Simulation summary

Task: estimate the HISS result for the Nb-Ta compound Nb<sub>2</sub>Ta<sub>3</sub> (C2/m).
Answer: volume 18.1 Å³/atom

Q: What does DFT-PBEsol give for Yb<sub>4</sub>Sb<sub>2</sub>O (I4/mmm)?
A: The lowest optical phonon at the zone centre (negative if imaginary) is 60.16 cm⁻¹.

Task: estimate the DFT-PBEsol result for Rb2K2AuICl2 (P2/m).
Answer: static dielectric constant 6.5

Q: What does DFT (r2SCAN) give for MgGe<sub>2</sub>Zn<sub>2</sub>O<sub>5</sub> (R3m)?
A: The volume is 13.8 Å³/atom.

Task: estimate the DFT (r2SCAN) result for the Sr-Ag-Al compound Sr<sub>2</sub>AgAl (Amm2).
Answer: electron-phonon coupling constant λ 0.442 and electrons' mean free path at 300 K 5.434 nm

Task: estimate the rVV10 result for Ca<sub>3</sub>GeO<sub>5</sub> (P-43m).
Answer: formation energy -2.74 eV/atom

Task: estimate the r2SCAN+SOC result for iron aluminum germanide (Fe<sub>2</sub>AlGe) (P4/mmm).
Answer: magnetic moment 0.07 μB/atom

Task: estimate the DFT (r2SCAN) result for KLi<sub>4</sub>NBr<sub>2</sub> (R-3m).
Answer: lattice constant a 3.893 Å, lattice constant c 33.36 Å, density 2.738 g/cm³, mean distance to the nearest neighbour 2.335 Å and mean distance from Li to its nearest neighbour 2.072 Å